First-principles data

gaseous HfCp2Me⁻, singlet, anion of: bis(cyclopentadienyl)(methyl)hafnium / PBE0-D3(BJ)//ωB97X-D3(BJ) (remark: more diffuse functions might bind the anion more) / singlet–triplet splitting ΔE_ST (triplet minus singlet, no ZPE) 0.08 eV
the gas-phase dissociation Ru(CO)3(NMe3) → Ru(CO)3 + NMe3 / ωB97M-V//ωB97X-D3(BJ) (remark: not checked against measurements) / dissociation energy at 0 K 1.52 eV
bond scission of adsorbed Al(CH3)2Cl2 that gives Al(CH3)Cl2* and CH3* on the Al-terminated (110) surface of Al3Ta / optB88-vdW//rev-vdW-DF2 (remark: the same calculation in rev-vdW-DF2 missed its lab check; a lower path, on which other bonds change too, may exist) / activation energy (E_a) relative to the adsorbed reactant state 1.10 eV
N solute at the Σ3 (111)[1-10] STGB in fcc Cu, one Cu atom replaced by solute per 0.66 nm² of GB, 0.9 Å from the boundary plane / r2SCAN meta-GGA (remark: this method missed its lab check; the solute relaxes over 1 Å off that site) / ΔE_seg from a bulk Cu interstitial site (negative = attractive) 0.76 eV